{"compound": "clean ruthenium (0001) surface", "system": "bis(ethylcyclopentadienyl)ruthenium adsorbed on a full inhibitor layer of octylphosphonic acid (bound by OctPO3H2 → PC8H18O3* + ½ H2; 5.7 per nm²), less one molecule per cell,, surface cell area 1.57 nm²", "method": "r2SCAN+rVV10", "remark": "the reference layer relaxed to a lower form", "smallest adsorbate–inhibitor H–H separation [Å]": 2.10, "z(Ru, precursor) − z(top heavy atom, undisturbed layer) [Å]": 0.5, "Q_Bader(adsorbate) [e]": 0.01}
{"compound": "non-crystalline Si3N4 with 4.3 surface NH2 and 4.3 surface NH per square nanometer", "system": "reaction N-H* + Ru(EtCp)(NC4H4) → N-Ru(EtCp)* + pyrrole (Ru(EtCp)(NC4H4) = (ethylcyclopentadienyl)(pyrrolyl)ruthenium), 10 Pa gas pressure, 1.16 nm² cell", "method": "transition-state theory on r2SCAN+rVV10", "remark": "this method missed its lab check on sticking probabilities; an upper limit; its edge-sharing tetrahedra may be unusually reactive; one patch of a glass that a learned potential made; the slab has a lower form", "log10 of the net rate per site in s⁻¹ at 150 °C, ignoring competing reactions": -5.6, "log10 of the net rate per site in s⁻¹ at 250 °C, ignoring competing reactions": -4.8, "log10 of the net rate per site in s⁻¹ at 350 °C, ignoring competing reactions": -4.2, "log10 of the net rate per site in s⁻¹ at 450 °C, ignoring competing reactions": -3.8}
{"compound": "bare TiN(100) surface", "system": "reaction RuO4 → RuO3* + O* at a full inhibitor layer of 1-hexyne (bound by BuCCH → C6H9* + ½ H2; 5.6 per nm²), surface cell area 1.78 nm²", "method": "r2SCAN+rVV10", "remark": "not checked against measurements; a surface atom is drawn up, over an unknown barrier; the inhibitors move aside, over an unknown barrier; the top may be a constrained point on the way into the layer; the top of the way in, as none of the reaction's own was located", "ΔE_TS (vs. separated reactants) [eV]": -0.66, "change in transition-state energy on inhibition, inhibited minus uninhibited, most favourable site on each surface [eV]": 6.32}
{"compound": "clean copper (111) surface", "system": "reaction HfCp(NMe2)3 → C11H22HfN3* + H* (by C-H scission; HfCp(NMe2)3 = (cyclopentadienyl)tris(dimethylamido)hafnium) at a full inhibitor layer of (dimethylamino)dimethyl(octyl)silane (bound by SiMe2(nOct)(NMe2) → SiC12H28N* + ½ H2; 1.3 per nm²), less one molecule per cell,, 10 Pa gas pressure, 1.48 nm² cell", "method": "transition-state theory on rev-vdW-DF2//r2SCAN+rVV10", "remark": "not checked against measurements; with estimated vibrations", "activation energy of the reaction from the adsorbed state, from the local Arrhenius slope at 250 °C [eV]": 0.50, "log10[k(250 °C)/s⁻¹] for the adsorbed precursor state reacting": 7.9, "log10 of the reverse rate constant in s⁻¹ at 250 °C": 10.4, "log10 of the reaction probability per surface collision at 250 °C": -1.0}
{"compound": "dried amorphous SiO2, with strained, exposed Si and 1.4 free OH per nm²", "system": "reaction O-H* + Ru(tmm)(CO)3 → O-Ru(CO)3(tmm·H)* (Ru(tmm)(CO)3 = tricarbonyl(trimethylenemethane)ruthenium) at a full inhibitor layer of butanethiol (bound by BuSH → C4H9S* + H*; 0.7 per nm²), 1.45 nm² cell, gas at 10 Pa", "method": "transition-state theory on r2SCAN+rVV10", "remark": "not checked against measurements; from a constrained structure, not a true saddle; one patch of a glass that a learned potential made; the product can fall back, so it assumes a further step that takes 1 s; the slab has a lower form; the true top may be higher; with estimated vibrations", "log10 of the net rate per site in s⁻¹ at 150 °C, ignoring competing reactions": -6.8, "log10 of the net rate per site in s⁻¹ at 250 °C, ignoring competing reactions": -6.2, "log10 of the net rate per site in s⁻¹ at 350 °C, ignoring competing reactions": -7.3}
{"compound": "Si0.5Ge0.5(100)(2×1) at 1 ML H coverage (one H on each dimer atom)", "system": "reaction Si-H* + MoF6 → Si-F* + MoHF5, 10 Pa gas pressure, 1.22 nm² cell", "method": "transition-state theory on rev-vdW-DF2//r2SCAN+rVV10", "remark": "this method missed its lab check on sticking probabilities; an electron probably moves on adsorption; one random arrangement of the alloy; the path was followed in a higher electronic state", "activation energy of the reaction from the adsorbed state, from the local Arrhenius slope at 250 °C [eV]": 0.93, "log10[k(250 °C)/s⁻¹] for the adsorbed precursor state reacting": 2.1}
{"compound": "wurtzite-type CoO(0001) surface with a bridging OH coverage of 5.7 nm⁻² (model of the native oxide of Co)", "system": "inhibitor layer of trimethoxy(propyl)silane (bound by Si(nPr)(OMe)3 + H* → SiC5H13O2* + CH4O), supercell area 1.40 nm², surface density 0.7 molecules per nm²", "method": "r2SCAN+rVV10", "average silicon–oxygen distance for the bonds that attach the adsorbate to the surface [Å]": 1.58, "average oxygen–cobalt distance for the bonds that attach the adsorbate to the surface [Å]": 2.04, "mean Bader charge of the largest adsorbed fragment of a molecule [e]": 0.81, "shift in the slab cell's dipole moment on inhibitor coverage, relative to the uninhibited surface (positive end towards vacuum counted as positive) [e Å]": -0.04}
{"compound": "bare TiC(100) surface", "system": "reaction C4H9S* → C4H8 + SH* at a full inhibitor layer of butanethiol (bound by BuSH → C4H9S* + H*; 2.5 per nm²), surface cell area 1.21 nm²", "method": "r2SCAN+rVV10", "remark": "this method missed its lab check on layers' densities and losses", "energy barrier to reaction [eV]": 1.51}